Calculated properties

crystal & symmetry & system & method & result \\
\hline
cubic RuTiWTa & F-43m & on the lattice of TaWMoRu & DFT-PBEsol & mean nearest-neighbour distance 2.717 angstrom; avg. NN distance at the Ti site (8 neighbors) 2.717 angstrom \\
rhombohedral SnMg4S4Te & R3m & on the lattice of Cd4SnS4Te & DFT-r2SCAN & mean nearest-neighbour distance 2.736 angstrom; avg. NN distance at the Mg site (6 neighbors) 2.772 angstrom \\
monoclinic gadolinium oxide & C2/m & on the lattice of In2O3 & DFT-PBEsol & mean nearest-neighbour distance 2.161 angstrom; mean first-shell distance at the Gd site 2.247 angstrom \\
trigonal NiSrSeO6 & P312 & on the lattice of SrNiTeO6 & DFT-r2SCAN & mean nearest-neighbour distance 1.915 angstrom; avg. NN distance at the Se site (6 neighbors) 1.823 angstrom \\
tetragonal AlInCu2S4 & I-42m & on the lattice of Cu2GaAlS4 & DFT-r2SCAN & mean nearest-neighbour distance 2.260 angstrom; avg. NN distance at the In site (4 neighbors) 2.440 angstrom \\
tetragonal Pb2ZnMgAs4 & I-4 & on the lattice of MgZnSn2As4 & DFT-r2SCAN & mean nearest-neighbour distance 2.506 angstrom; avg. NN distance at the Pb site (4 neighbors) 2.677 angstrom \\
triclinic AlCuCOCl4 & P-1 & +1% uniaxial strain along [100], other dimensions held & r²SCAN+D3(BJ) & mean nearest-neighbour distance 1.848 angstrom; shortest Cu–neighbor distance in the first coordination shell 1.802 angstrom; d_max from Cu to its first coordination shell 1.802 angstrom \\
trigonal GeSi10C & P3m1 & +1.5% biaxial strain in the (11-20) plane, other dimensions held & DFT-r2SCAN & mean nearest-neighbour distance 2.263 angstrom; shortest C–neighbor distance in the first coordination shell 1.924 angstrom; d_max from C to its first coordination shell 1.924 angstrom \\